DFT results

Formula  System  Theory  Remark  Distance from Zr to its nearest bonded O neighbour [Å]  Zr-O bond length (max) [Å]  Zr–N bond length to the adsorbate [Å]
hydroxylated monoclinic ZrO2(-111), with 4.5 bridging OH per nm²  surface Zr atom (bonded to 6 O, and to N of the adsorbate; 1.3 Å below the adsorbate-free surface's top heavy atom) beside intact adsorbed benzotriazole, coverage 0.75 per nm²  r2SCAN+rVV10  at best metastable, as a reacted form is lower; a bond of the surface opens  2.04  2.22  2.40